Computed values

At the SevenNet-0 (machine-learned potential) level, Sc3CoPt2 (No. 123) shows a minimum optical phonon frequency ω_min at the Γ point (imaginary modes negative) of 50.81 cm-1. According to r²SCAN, BaLaZr2O5 (No. 123) has a phonon-limited in-plane resistivity ρab at room temperature of 77.68 uOhm cm, a 300 K lattice-scattering resistivity along c of 383.3 uOhm cm, a λ of 0.566 and an average distance an electron travels between collisions at room temperature of 3.606 nm. According to r²SCAN, Cu4SO3 (No. 121) has a calculated E_gap of 0.00 eV. At the optB88-vdW level, NbIr3 (Pm-3m) (+3% uniaxial strain along [111]) shows a density of states N(E) averaged over approximately EF ± 0.2 eV of 0.436 states/eV per atom, a mean Fermi velocity ⟨vF⟩ of 5.930 10⁵ m/s, a strain-induced change in total energy of 23.07 meV/atom and a σ (uniaxial, tension positive) of 15.95 GPa. At the r²SCAN level, CuAu-ordered CuAlS2 shows an E_form of -0.98 eV atom⁻¹. According to r²SCAN, Rh2In3 (No. 164) (at 16 GPa) (remark: without LO-TO splitting) has a highest-frequency Γ mode without LO–TO splitting of 241 cm-1. At the WC level, Ti2CoS3 (No. 182) (remark: not the ground state; doubtful: it includes the strain energy of another functional's geometry) shows a ΔH_mix relative to TiS (P63/mmc) and CoS (P63/mmc) of 127.3 meV/atom. At the PET-MAD-S 1.6 (machine-learned potential) level, MoSiGe (No. 153) (-0.75% biaxial strain in the (0001) plane) shows a strain-induced change in total energy of 1.734 meV/atom and a mean in-plane normal stress in the tension-positive convention of -2.699 GPa.